Simulation summary

Pt7Sn8RuS8 (P1) by r²SCAN => V/N 19 Å^3/atom
YSn2 intermetallic (Cmcm) by GGA-PBEsol => V/N 25 Å^3/atom